First-principles data

formula	symmetry	theory	remark	B0 [GPa]
SrCu2F6	P-31m	PBEsol	-	72
NbTe2Br2	P-1	SevenNet-l3i5+D3(BJ) (machine-learned potential)	doubtful: it relaxed to a cell whose proportions differ from the given one's by over 8%	28
CuAl3N2S2	P-4m2	PBEsol	-	135
HfTiMoNi	P4mm	PBEsol	-	169
Al2TaC3	P-3m1	r2SCAN	-	232
Cd3Mg3S5Te	P3m1	SevenNet-0 (machine-learned potential)	-	48
CdPbAs2	P-4m2	PBEsol	-	49
ZrCo3B	Pm-3m	MACE-MPA-0 (machine-learned potential)	-	200